ordered Hg0.4Zn0.6Te (Cmc2_1) was studied in r2SCAN+rVV10, where its volume equals 31 Å³/atom.
Within r2SCAN meta-GGA, IrO2 (I4_1/amd) is found to have a net moment of 0.0 μB/atom.
GaMnBO5 (P2_1/c) was studied in r2SCAN+U, where its calculated least direct gap equals 2.09 eV.
Within r2SCAN meta-GGA, TcTiO4 (Pnc2) is found to have a bulk modulus of 232 GPa.
Within r2SCAN+rVV10, La2Sn2O5 (P-1) is found to have a volume of 18 Å³/atom.
Within r2SCAN meta-GGA, Ta3NaO5F (Immm) is found to have an energy of formation of -2.7 eV/atom.
monoclinic CaSi2O5 was studied in r2SCAN meta-GGA, where its density equals 3.65 g/cm³, its energy above competing phases equals 63 meV/atom and its cohesive energy equals 6.30 eV/atom.
Within r2SCAN+U, Ni3PtO5 (Pm) is found to have a net moment of 0.0 μB/atom.